Calculated properties

Q: What does r2SCAN give for BaLa2MgO5 (Immm)?
A: The ΔEf is -3.31 eV/atom.